DFT results

| Crystal | Symmetry | Functional | Result |
|---|---|---|---|
| YNiRuGa2 | I-4m2, no. 119 | DFT (r2SCAN) | ħω_p (intraband, unscreened) 4.06 eV; minimum principal-axis bare plasma energy ħω_p,min 3.79 eV; lowest volume plasmon energy Ep 14.44 eV; negative of the ratio of the real to the imaginary part of the permittivity at 633 nm 0.29; total solar absorptance of an opaque surface 43 %; fraction of daylight transmitted by a 10-nm-thick film 31 % |
| Sr2Mg6Ag3 | P-62m, no. 189 | DFT (r2SCAN) | ħω_p (intraband, unscreened) 5.14 eV; minimum principal-axis bare plasma energy ħω_p,min 4.78 eV; lowest volume plasmon energy Ep 8.73 eV; negative of the ratio of the real to the imaginary part of the permittivity at 633 nm 2.3; total solar absorptance of an opaque surface 18 %; fraction of daylight transmitted by a 10-nm-thick film 43 % |
| TiNbZn2 | P4/mmm, no. 123 | DFT (r2SCAN) | ħω_p (intraband, unscreened) 4.26 eV; lowest volume plasmon energy Ep 15.57 eV; total solar absorptance of an opaque surface 42 %; fraction of daylight transmitted by a 10-nm-thick film 24 %; mean imaginary part of the interband dielectric function from 800 to 2500 nm 34 |
| LaCo | R-3m | r²SCAN+rVV10 | ħω_p (intraband, unscreened) 2.80 eV; minimum principal-axis bare plasma energy ħω_p,min 1.65 eV; lowest volume plasmon energy Ep 10.67 eV; total solar absorptance of an opaque surface 44 %; fraction of daylight transmitted by a 10-nm-thick film 20 %; width of the photon-energy range with hyperbolic dispersion 0.00 eV |
| Ir2InSi2 | I4/mmm, no. 139 | DFT (r2SCAN) | ħω_p (intraband, unscreened) 5.36 eV; minimum principal-axis bare plasma energy ħω_p,min 3.48 eV; lowest volume plasmon energy Ep 18.89 eV; total solar absorptance of an opaque surface 43 %; fraction of daylight transmitted by a 10-nm-thick film 37 %; width of the photon-energy range with hyperbolic dispersion 0.00 eV |
| Ba3Ag9Ga2 | Immm | DFT (r2SCAN) | ħω_p (intraband, unscreened) 3.48 eV; minimum principal-axis bare plasma energy ħω_p,min 3.17 eV; lowest volume plasmon energy Ep 7.77 eV; negative of the ratio of the real to the imaginary part of the permittivity at 633 nm 0.76; total solar absorptance of an opaque surface 33 %; fraction of daylight transmitted by a 10-nm-thick film 33 % |
| Th4PdPt3 | Pmm2, no. 25 | DFT (r2SCAN) | ħω_p (intraband, unscreened) 4.66 eV; minimum principal-axis bare plasma energy ħω_p,min 4.15 eV; lowest volume plasmon energy Ep 13.63 eV; negative of the ratio of the real to the imaginary part of the permittivity at 633 nm 0.33; total solar absorptance of an opaque surface 41 %; fraction of daylight transmitted by a 10-nm-thick film 34 % |
| Zr3Cu4Sn2 | P-62m, no. 189 | DFT (r2SCAN) | ħω_p (intraband, unscreened) 1.75 eV; minimum principal-axis bare plasma energy ħω_p,min 1.46 eV; lowest volume plasmon energy Ep 15.06 eV; total solar absorptance of an opaque surface 47 %; fraction of daylight transmitted by a 10-nm-thick film 22 %; width of the photon-energy range with hyperbolic dispersion 0.00 eV |
| Mg3Rh2PtIn3 | P-62m, no. 189 | DFT (r2SCAN) | ħω_p (intraband, unscreened) 4.61 eV; minimum principal-axis bare plasma energy ħω_p,min 3.89 eV; lowest volume plasmon energy Ep 12.42 eV; negative of the ratio of the real to the imaginary part of the permittivity at 633 nm 0.11; total solar absorptance of an opaque surface 38 %; fraction of daylight transmitted by a 10-nm-thick film 34 % |
| Ca3Pd8Ag | R3m, no. 160 | DFT (r2SCAN) | ħω_p (intraband, unscreened) 3.61 eV; minimum principal-axis bare plasma energy ħω_p,min 3.30 eV; lowest volume plasmon energy Ep 8.87 eV; negative of the ratio of the real to the imaginary part of the permittivity at 633 nm 0.51; total solar absorptance of an opaque surface 37 %; fraction of daylight transmitted by a 10-nm-thick film 32 % |
| UCo2Si2 | I4/mmm, no. 139 | DFT (r2SCAN) | ħω_p (intraband, unscreened) 3.89 eV; minimum principal-axis bare plasma energy ħω_p,min 3.68 eV; lowest volume plasmon energy Ep 17.23 eV; total solar absorptance of an opaque surface 48 %; fraction of daylight transmitted by a 10-nm-thick film 25 %; width of the photon-energy range with hyperbolic dispersion 0.00 eV |
| V2WRh9 | R-3m, no. 166 | DFT (r2SCAN) | ħω_p (intraband, unscreened) 4.46 eV; minimum principal-axis bare plasma energy ħω_p,min 4.10 eV; lowest volume plasmon energy Ep 9.98 eV; total solar absorptance of an opaque surface 31 %; fraction of daylight transmitted by a 10-nm-thick film 5 %; width of the photon-energy range with hyperbolic dispersion 0.00 eV |
| Ti3Ta | Pmm2, no. 25 | DFT (r2SCAN) | ħω_p (intraband, unscreened) 4.00 eV; minimum principal-axis bare plasma energy ħω_p,min 3.40 eV; lowest volume plasmon energy Ep 9.33 eV; total solar absorptance of an opaque surface 41 %; fraction of daylight transmitted by a 10-nm-thick film 20 %; width of the photon-energy range with hyperbolic dispersion 0.00 eV |
| TaNi2Te2Se | P21/m | r²SCAN+rVV10 | ħω_p (intraband, unscreened) 2.23 eV; minimum principal-axis bare plasma energy ħω_p,min 0.76 eV; lowest volume plasmon energy Ep 18.46 eV; total solar absorptance of an opaque surface 59 %; fraction of daylight transmitted by a 10-nm-thick film 33 %; width of the photon-energy range with hyperbolic dispersion 0.26 eV |
| Hf5Ru6Zn | Immm, no. 71 | DFT (r2SCAN) | ħω_p (intraband, unscreened) 4.38 eV; minimum principal-axis bare plasma energy ħω_p,min 3.98 eV; lowest volume plasmon energy Ep 13.18 eV; total solar absorptance of an opaque surface 48 %; fraction of daylight transmitted by a 10-nm-thick film 23 %; width of the photon-energy range with hyperbolic dispersion 0.00 eV |
| CaOs4Si2 | Cmmm, no. 65 | DFT (r2SCAN) | ħω_p (intraband, unscreened) 2.29 eV; minimum principal-axis bare plasma energy ħω_p,min 1.08 eV; lowest volume plasmon energy Ep 19.80 eV; total solar absorptance of an opaque surface 48 %; fraction of daylight transmitted by a 10-nm-thick film 16 %; width of the photon-energy range with hyperbolic dispersion 0.17 eV |
| CuGa | P6/mmm, no. 191 | DFT (r2SCAN) | ħω_p (intraband, unscreened) 6.78 eV; minimum principal-axis bare plasma energy ħω_p,min 6.39 eV; lowest volume plasmon energy Ep 13.67 eV; negative of the ratio of the real to the imaginary part of the permittivity at 633 nm 0.48; total solar absorptance of an opaque surface 26 %; fraction of daylight transmitted by a 10-nm-thick film 17 % |
| Ti4RhIr2 | R-3m, no. 166 | DFT (r2SCAN) | ħω_p (intraband, unscreened) 3.81 eV; lowest volume plasmon energy Ep 12.59 eV; total solar absorptance of an opaque surface 46 %; fraction of daylight transmitted by a 10-nm-thick film 24 %; width of the photon-energy range with hyperbolic dispersion 0.00 eV; mean imaginary part of the interband dielectric function from 800 to 2500 nm 28 |
| LaIrSn2 | Cmcm | DFT (r2SCAN) | ħω_p (intraband, unscreened) 3.64 eV; minimum principal-axis bare plasma energy ħω_p,min 3.52 eV; lowest volume plasmon energy Ep 14.12 eV; total solar absorptance of an opaque surface 49 %; fraction of daylight transmitted by a 10-nm-thick film 27 %; width of the photon-energy range with hyperbolic dispersion 0.00 eV |
| CaAg2Al5 | Immm, no. 71 | DFT (r2SCAN) | ħω_p (intraband, unscreened) 5.51 eV; minimum principal-axis bare plasma energy ħω_p,min 4.82 eV; lowest volume plasmon energy Ep 13.68 eV; negative of the ratio of the real to the imaginary part of the permittivity at 633 nm 0.01; total solar absorptance of an opaque surface 36 %; fraction of daylight transmitted by a 10-nm-thick film 12 % |
| Th4OsRhTe2 | P2/m, no. 10 | r²SCAN+rVV10 | ħω_p (intraband, unscreened) 3.05 eV; minimum principal-axis bare plasma energy ħω_p,min 1.75 eV; lowest volume plasmon energy Ep 14.47 eV; total solar absorptance of an opaque surface 53 %; fraction of daylight transmitted by a 10-nm-thick film 33 %; width of the photon-energy range with hyperbolic dispersion 0.00 eV |
| YPdGa | P-62m | DFT (r2SCAN) | ħω_p (intraband, unscreened) 4.18 eV; minimum principal-axis bare plasma energy ħω_p,min 3.48 eV; lowest volume plasmon energy Ep 13.57 eV; negative of the ratio of the real to the imaginary part of the permittivity at 633 nm 0.07; total solar absorptance of an opaque surface 43 %; fraction of daylight transmitted by a 10-nm-thick film 30 % |
| Hf2ZrNiPt2Al3 | Amm2, no. 38 | DFT (r2SCAN) | ħω_p (intraband, unscreened) 3.28 eV; minimum principal-axis bare plasma energy ħω_p,min 0.82 eV; lowest volume plasmon energy Ep 16.77 eV; total solar absorptance of an opaque surface 43 %; fraction of daylight transmitted by a 10-nm-thick film 19 %; width of the photon-energy range with hyperbolic dispersion 0.43 eV |
| Pa3B2C4 | Immm, no. 71 | DFT (r2SCAN) | ħω_p (intraband, unscreened) 2.85 eV; minimum principal-axis bare plasma energy ħω_p,min 1.82 eV; lowest volume plasmon energy Ep 16.99 eV; total solar absorptance of an opaque surface 53 %; fraction of daylight transmitted by a 10-nm-thick film 29 %; width of the photon-energy range with hyperbolic dispersion 0.00 eV |
| PdAu5Zn6 | Immm | DFT (r2SCAN) | ħω_p (intraband, unscreened) 8.52 eV; minimum principal-axis bare plasma energy ħω_p,min 8.11 eV; lowest volume plasmon energy Ep 11.70 eV; negative of the ratio of the real to the imaginary part of the permittivity at 633 nm 3.0; total solar absorptance of an opaque surface 18 %; fraction of daylight transmitted by a 10-nm-thick film 45 % |
| Ca2Pt2GaGe3 | Cm | DFT (r2SCAN) | ħω_p (intraband, unscreened) 4.56 eV; minimum principal-axis bare plasma energy ħω_p,min 4.25 eV; lowest volume plasmon energy Ep 15.16 eV; total solar absorptance of an opaque surface 45 %; fraction of daylight transmitted by a 10-nm-thick film 31 %; width of the photon-energy range with hyperbolic dispersion 0.00 eV |
| Ba2ZnInN | P21/m | r²SCAN+rVV10 | ħω_p (intraband, unscreened) 2.62 eV; minimum principal-axis bare plasma energy ħω_p,min 1.23 eV; lowest volume plasmon energy Ep 8.52 eV; total solar absorptance of an opaque surface 58 %; fraction of daylight transmitted by a 10-nm-thick film 43 %; width of the photon-energy range with hyperbolic dispersion 0.00 eV |
| Ba2Au4Ge3As | P-4m2, no. 115 | DFT (r2SCAN) | ħω_p (intraband, unscreened) 4.02 eV; minimum principal-axis bare plasma energy ħω_p,min 2.26 eV; lowest volume plasmon energy Ep 11.56 eV; negative of the ratio of the real to the imaginary part of the permittivity at 633 nm 0.26; total solar absorptance of an opaque surface 41 %; fraction of daylight transmitted by a 10-nm-thick film 35 % |
| Ca2In6Ga | Cmmm, no. 65 | DFT (r2SCAN) | ħω_p (intraband, unscreened) 5.62 eV; minimum principal-axis bare plasma energy ħω_p,min 5.05 eV; lowest volume plasmon energy Ep 11.60 eV; negative of the ratio of the real to the imaginary part of the permittivity at 633 nm 0.81; total solar absorptance of an opaque surface 25 %; fraction of daylight transmitted by a 10-nm-thick film 17 % |
| Ba2InGa2As4 | C2/m, no. 12 | r²SCAN+rVV10 | ħω_p (intraband, unscreened) 2.62 eV; minimum principal-axis bare plasma energy ħω_p,min 1.46 eV; lowest volume plasmon energy Ep 12.50 eV; total solar absorptance of an opaque surface 61 %; fraction of daylight transmitted by a 10-nm-thick film 37 %; width of the photon-energy range with hyperbolic dispersion 0.19 eV |
| Cu2Ge | P-62m, no. 189 | DFT (r2SCAN) | ħω_p (intraband, unscreened) 5.98 eV; minimum principal-axis bare plasma energy ħω_p,min 5.67 eV; lowest volume plasmon energy Ep 14.42 eV; negative of the ratio of the real to the imaginary part of the permittivity at 633 nm 0.26; total solar absorptance of an opaque surface 31 %; fraction of daylight transmitted by a 10-nm-thick film 20 % |
| Y2Pt4AgAl3 | P-4m2, no. 115 | DFT (r2SCAN) | ħω_p (intraband, unscreened) 4.17 eV; minimum principal-axis bare plasma energy ħω_p,min 3.55 eV; lowest volume plasmon energy Ep 13.68 eV; negative of the ratio of the real to the imaginary part of the permittivity at 633 nm 0.53; total solar absorptance of an opaque surface 37 %; fraction of daylight transmitted by a 10-nm-thick film 36 % |